DFT-PBEsol predicts that Y₃PSb₂ in I4/mmm has an average volume per atom of 26.4 Å³/atom.
HISS predicts that a (101̄0) slab of ordered W₁.₅Mo₁.₅Al in R32 (8.1 Å thick film) (remark: doubtful: it includes the strain energy of another functional's geometry) has an E_surf of 3.38 J/m^2.